DFT results

CoMn₅S₈ in F-43m
functional: r²SCAN
mean Bader charge (Co): 0.90 e
mean Bader charge (Mn): 1.31 e
mean Bader charge (S): -0.93 e

Pt₂As₂O₇ in Fd-3m
functional: r²SCAN
electron density of states mass: 3.0 m_e
effective density of conduction states at 300 K: 1.3e+20 per cm³
distance to the next conduction band: 0.00 eV
hole mass: 1.4 m_e
hole density of states mass: 2.9 m_e
effective density of valence states at 300 K: 1.2e+20 per cm³

NaLiPdO2 in Imm2
functional: r²SCAN
r2SCAN gap without the coupling: 1.59 eV

CuSnTeO₆ in C2/c
functional: r2SCAN+U
field gradient Vzz (Te): 8.45 ×10²¹ V/m²
field gradient's asymmetry (Te): 0.33

ZrGeTe₃Se in Cmc2₁
functional: r2SCAN+rVV10
energy of formation: -0.66 eV per atom

TaNbRuPt in Pmmm
functional: r²SCAN
elastic constant (C11): 419 GPa
elastic constant (C12): 201 GPa
elastic constant (C13): 193 GPa
elastic constant (C22): 322 GPa
elastic constant (C23): 237 GPa
elastic constant (C33): 323 GPa

Bi₃B₆O₁₄ in P1
functional: r²SCAN
energy of formation: -2.08 eV per atom

TiRh₂Al₈ in Immm
functional: r²SCAN
states at the Fermi level: 0.28 per eV per atom

ordered Cs₀.₂K₀.₈I in Immm
functional: r2SCAN+rVV10 shifted to the HSE06 gap
refractive index at long wavelengths: 1.72
electronic permittivity: 2.95
refractive index at 589 nm: 1.76
birefringence at long wavelengths: 0.003
birefringence at 589 nm: 0.003
Abbe number: 27

Cs₂VW₃O₁₂ in R-3m
functional: r2SCAN+U
energy above hull: 9 meV/atom
density: 6.57 g/cm³

VMoRh3 in C2/c
functional: r²SCAN
resistivity times mean free path along worst axis: 13.1 ×10⁻¹⁶ Ω m²

PdPt₆B₃ in P1
functional: r²SCAN
states at Fermi level with spin-orbit coupling: 0.38 per eV per atom

Tl₆AtBr₅ in C2/m
functional: r2SCAN+rVV10 shifted to the HSE06 gap
refractive index at 589 nm (at 38° from a): 2.45
refractive index at 589 nm (at 18° from c): 2.46
refractive index at 589 nm (along b): 2.47

Y2AgIn3 in P3m1
functional: r²SCAN
field gradient Vzz (Ag): 4.00 ×10²¹ V/m²
field gradient's asymmetry (Ag): 0.00

Na₂SrMg(PO₄)₂ in C2/c
functional: r²SCAN
mean Bader basin volume (Na): 8.0 Å³
mean Bader basin volume (Sr): 16.4 Å³
mean Bader basin volume (Mg): 4.5 Å³
mean Bader basin volume (P): 2.7 Å³
mean Bader basin volume (O): 14.9 Å³

Tl4La3PuS8 in R-3m
functional: r2SCAN+rVV10 shifted to the HSE06 gap
refractive index at long wavelengths: 2.38
electronic permittivity: 5.67
refractive index at 589 nm: 2.48
birefringence at long wavelengths: 0.022
birefringence at 589 nm: 0.031
onset of direct absorption at 1 per μm: 2.97 eV

C19H13BrO3S in P-1
functional: r²SCAN
r2SCAN gap without the coupling: 2.90 eV

PrNbO4 in C2/c
functional: r²SCAN
shear modulus: 40.7 GPa
Young's modulus: 109 GPa
Poisson ratio: 0.34
density: 6.01 g/cm³
hydrostatic bulk modulus: 92.3 GPa
universal anisotropy index: 3.9

K₃Nb₃Si₂O₁₃ in P-62c
functional: r²SCAN
hole mass (in the ab plane): 16 m_e
hole mass (along c): 1.7 m_e

AgPdCl2F4 in P-1
functional: r²SCAN
shear modulus: 12.4 GPa
Young's modulus: 33.5 GPa
Poisson ratio: 0.35
density: 4.69 g/cm³
hydrostatic bulk modulus: 31.7 GPa
universal anisotropy index: 4.4

Mg6NiFeO8 in Pmmm
functional: r2SCAN+U
largest spin moment within a sphere: 3.40 μB

LuCuSn in P63mc
functional: HSE06
computed band gap with spin-orbit coupling: 0.00 eV

Ag₃PdF₇ in Cm
functional: r²SCAN
distance to the next valence band: 0.02 eV

MgGa₂ in P6₃/mmc
functional: r²SCAN
states at the Fermi level: 0.23 per eV per atom

Na₃In₂CrO₆ in C2/m
functional: r2SCAN+U
hole mass (along b): 2.9 m_e
hole mass (at 4° from a): 7.6 m_e

NaNdP₄O₁₂ in P2₁/c
functional: r²SCAN
field gradient Vzz (Na): 0.65 ×10²¹ V/m²
field gradient's asymmetry (Na): 0.55
quadrupole coupling size (Na): 1.64 MHz
highest NQR line (Na): 0.862 MHz

BiZnF₅ in C2/c
functional: r²SCAN
quadrupole coupling size (Zn): 20.8 MHz
highest NQR line (Zn): 6.20 MHz

Mg₅Pt₆Cu in Immm
functional: r²SCAN
remark: metallic, and in good metals electrons carry most of the heat
bulk over shear modulus: 2.35
longitudinal sound speed: 4.32 km/s
transverse sound speed: 2.25 km/s
mean sound speed: 2.52 km/s
Debye temperature: 303 K
minimum lattice thermal conductivity: 0.80 W/(m K)

Cu2FeO2(BO3) in P21/c
functional: r2SCAN+U
net moment: 0.00 μB per atom

Ca₂Cu₄SnGe₃ in P-4m2
functional: r²SCAN
states at the Fermi level: 0.35 per eV per atom

SrZnSn₃ in I4mm
functional: r²SCAN
quadrupole coupling size (Zn): 4.56 MHz
highest NQR line (Zn): 1.37 MHz

RhPTe in P2₁3
functional: r2SCAN + SOC
valence spin splitting: 100 meV
conduction spin splitting: 56 meV